crystal & symmetry & case & functional & remark & result \\
\hline
silicon-I & - & hydrogen at an interstitial site, charge 0, spin 1/2, about D3d symmetry, nucleus: Si with 4 Si at 2.35 to 2.36 Å, 4.15 Å from the atom with the most spin, mean of 6 alike & DD-PBE0 on HSE06 geometries & this charge is never the stable one; probably depends on the cell's size & integrated spin magnetization in the atom's Voronoi volume 0.004 electrons \\
amorphous SiO₂ with 4.1 OH/nm² & - & reaction O-H* + Ru(cymene)(chd) → O-Ru(cymene)(chd·H)* (Ru(cymene)(chd) = (1,3-cyclohexadiene)(p-cymene)ruthenium) at a full inhibitor layer of (dimethylamino)trimethylsilane (bound by SiMe3(NMe2) + H* → SiC3H9* + C2H7N; 2.8 per nm²), less one molecule per cell,, 1.45 nm² slab cell, gas phase at 10 Pa & transition-state theory on HSE06-D3(BJ)//r2SCAN+rVV10 & not checked against measurements; an unconfirmed saddle; one patch of a glass that a learned potential made; the slab has a lower form; with estimated vibrations & Arrhenius activation energy at 250 °C, relative to the adsorbed state 1.39 eV; log10 of the rate constant from the adsorbed state in s⁻¹ at 250 °C -1.4; log10 k_r (reverse reaction, k_r in s⁻¹) at 250 °C 9.9; log10 of the site-normalised forward rate (s⁻¹) at 250 °C, reverse step neglected -8.1 \\
Si₂Cl₆ on am-InGaZnO₄ with a surface OH concentration of 6.9×10¹⁴ cm⁻² & - & associative (non-dissociative) adsorption at 0.86 nm⁻² & ωB97M-V//r2SCAN+rVV10 & not checked against measurements; one small patch, and a learned potential made the glass; the surface is metastable, as it has a lower form; at best metastable, as a reacted form is lower in r2SCAN+rVV10; a bond of the surface opens & energy of adsorption, negative when adsorption is favorable -1.74 eV \\
SiH(NMe2)3 adsorbed on Ru(0001), with a quarter layer of O in hcp hollows (2×2) & - & associative (non-dissociative) adsorption at 0.99 nm⁻² & r2SCAN+rVV10 & at best metastable, as a reacted form is lower in r2SCAN+rVV10 & minimum H-Ru distance between adsorbate H and surface Ru 2.02 Å; largest Δd(Si-H) on adsorption 0.192 Å; largest Δd(C-H) on adsorption 0.035 Å; largest Δd(Si-N) on adsorption -0.015 Å \\
monoclinic hafnia & P2₁/c & titanium dopant on a hafnium site, total magnetic moment 0 μB for q = 0 and 1 μB for q = -1 & HISS & such barriers missed their lab check, and real ones can be far lower & classical barrier to electron trapping by the defect in charge state 0, from configuration-coordinate curves 0.49 eV; E_b (Marcus), electron capture, q = 0 0.52 eV \\
W(110) (clean surface) & - & (cyclopentadienyl)tris(dimethylamido)hafnium adsorbed on a full inhibitor layer of N,N-dimethylaniline (bound by PhNMe2 → C8H10N* + ½ H2; 2.0 per nm²), less one molecule per cell,, 1.48 nm² slab cell, gas phase at 10 Pa & transition-state theory on rev-vdW-DF2//r2SCAN+rVV10 & not checked against measurements; with estimated vibrations & log₁₀ of the equilibrium fractional surface coverage of the undissociated molecule at 250 °C, reactions excluded -2.0 \\